Calculated properties

RPA@r2SCAN run on Mg2Rh4AlSi [P4/mmm] finished: energy of mixing from MgRh2Si and MgRh2Al in the Fm-3m structure = -26.25 meV/atom
r2SCAN+D4 run on Ga2PAs [P1], point defect As_i^{0}, 32-atom cell, from the pure elements finished: formation energy = 4.09 eV
PBEsol run on SrPtPoO6 [P312], (11-20) surface, 8.1 Å film (remark: doubtful: the cell isn't fully relaxed) finished: ionization energy = 5.77 eV
HISS+SOC run on Hf2S3Se [Pm], sheet, 1 layer finished: calculated smallest direct gap = 2.059 eV, hole mass (harmonic mean over directions) = 0.239 m_e
rev-vdW-DF2 run on Hf2TiSe4Te2 [C2/m], point defect La_Hf, 1 in 6 (remark: doubtful: it includes the strain energy of another functional's geometry) finished: substitution energy = 0.22 eV
PBEsol run on Co13Pd [Cm], point defect V_Co^{0} (site 3 of 13), 42-atom cell finished: density of states within about 0.4 eV of the Fermi level = 0.996 states/eV per atom, spin polarisation near the Fermi level = -55.52 %, net spin moment of the cell = 62.9 μB, largest spin moment on one atom = 1.766 μB
r2SCAN+rVV10 run on Nb2Sb12Te21 [R-3], far pair finished: shortest distance between the two Nb atoms = 6.522 Å
rVV10 run on Ti2NbMo5 [I4/mmm], point defect Nb_Mo^{0} (next to 8 Mo), 32-atom cell finished: density of states within about 0.4 eV of the Fermi level = 1.047 states/eV per atom
r2SCAN run on Hf4CN [I4_1md], (100) slab, 11.3 Å film finished: surface energy = 2.42 J/m2
MS-B86bl run on SiS (silicon(II) sulfide) [Cmc2_1], nanosheet, 2 layers finished: calculated smallest direct gap = 0.541 eV
LDA run on Fe9AlGa2 [P-3m1] finished: net magnetic moment = 1.68 μB/atom
r2SCAN run on Ca2NiN2 [I4/mmm] finished: largest spin moment on one atom = 1.125 μB
AM05 run on Zr2B [R-3m] finished: density of states within about 0.4 eV of the Fermi level = 0.694 states/eV per atom
r2SCAN run on Ag6ZrSnSe8 [Amm2] finished: formation energy = -0.37 eV/atom
HSE06 run on Ti2NiAl3, slab cut parallel to the (10-10) plane, about 9 Å thick (on the ordered crystal's own axes), with Si for the outermost Al finished: density of states within about 0.2 eV of the Fermi level = 0.282 states/eV per atom, spin polarisation near the Fermi level = -28.13 %, largest spin moment on one atom = 1.072 μB
GAM run on Sn5Si2Ge7 [R3m], point defect V_Ge^{0} (site 2 of 7), 42-atom cell, from the pure elements (remark: doubtful: it includes the strain energy of another functional's geometry) finished: formation energy = -0.50 eV
LDA run on Cu2HgGeSe2Te2 [Fmm2] finished: calculated band gap = 0.00 eV
r2SCAN+SOC run on Sr7Ca3 [C2/m], point defect Sc_Sr (site 3 of 4), 14.3% Sc finished: density of states within about 0.4 eV of the Fermi level = 1.373 states/eV per atom
HSE06 run on Cs2InCl5 [I4mm], point defect Ga_In, 1 in 4 finished: calculated widest gap near the Fermi level = 4.836 eV, calculated gap between filled and empty levels = 4.836 eV
HISS run on In5Se6 [C2/m] finished: density of states within about 0.4 eV of the Fermi level = 0.179 states/eV per atom
r2SCAN run on HfZr6C2N5 [Imm2], B substituting for N (site 4 of 5), 1 in 10 (remark: doubtful: two programs disagree under PBEsol) finished: substitution energy = 2.58 eV
PET-OMat-S (machine-learned potential) run on ScNbCo2 [P4/mmm] finished: shear modulus (Hill average) = 60.78 GPa, Young's modulus (Hill average) = 155.9 GPa, elastic constant C11 = 195.3 GPa, elastic constant C12 = 82.44 GPa, elastic constant C13 = 78.15 GPa, elastic constant C33 = 208.8 GPa
HISS run on Pb2SeO4F2 [C2/c], (001) surface, 8.3 Å film finished: ionization energy = 7.63 eV
mBEEF run on Ti5Ge3O [P63/mcm], Zr substituting for Ti (8-fold site), 1 in 20 finished: density of states within about 0.4 eV of the Fermi level = 0.546 states/eV per atom